{"formula": "MgScMoO4", "sg": "Imma, orthorhombic", "xc": "r²SCAN+U", "effective mass of electrons along the crystallographic c axis [m₀]": 1.8, "electron effective mass m_e* along the a direction [m₀]": 2.1, "electron effective mass along the b axis [m₀]": 5.8}
{"formula": "Tl2BaNbCl8", "sg": "P2/m", "xc": "r²SCAN+rVV10", "m_e* along [101] [m₀]": 0.97, "electron effective mass at 17° from [10−1] [m₀]": 9.9, "electron effective mass along the b axis [m₀]": 11}